Computed values

* YCa2SbO6 in R3: r2SCAN spontaneous polarisation 40.5 μC/cm², switching barrier upper bound 10.3 meV/atom, polar well depth upper bound 3.8 meV/atom, ideal switching field upper bound 11.0 MV/cm, non-polar reference's energy above the crystal 3.8 meV/atom